Calculated properties

We ran DFT (r2SCAN) on an In atom (neighbours O at 2.09, 2.19, 2.21, 2.32, 2.34 and 2.37 Å; nearest metal Ga at 3.02 Å; 4.75 Å from the defect) at an O vacancy holding one H (charge 0; as H on metal; the missing O was bonded to 2 In, 1 Ga and 1 Zn; nearest metals In at 1.9 Å, In at 2.5 Å, Zn at 2.6 Å, Ga at 2.9 Å and Zn at 3.4 Å) in amorphous InGaZnO4 of low density (4.75 g/cm³) (remark: a learned potential made the glass; it may ionize in a larger cell; this form is never the stable one in HSE06) and found that its spin-up minus spin-down s-electron count in the atomic PAW sphere is 0.006 electrons, its p-orbital spin population in the atom's PAW sphere is 0.001 electrons and its atomic d spin population ρd within the PAW radius is 0.000 electrons.